r²SCAN run on Y3Ir2Pd [P4/mmm, #123] finished: DOS at EF = 0.38 per eV per atom